Computed values

Compound & Case & Functional & Remark & Top optical phonon [cm-1] \\
\hline
PtSSe & freestanding sheet & PBE & without LO-TO splitting & 310 \\